Calculated properties

Formula & Space group & Functional & Remark & Energy of mixing ΔE_mix (reference states: CoRu2Cu and CoAl2Cu, both in space group P4/mmm) [meV/atom] \\
\hline
CuRuAlCo & I4/mmm & PET-OMat-S (machine-learned potential) & doubtful: the cell and its end members may not have kept one structure & -97.28 \\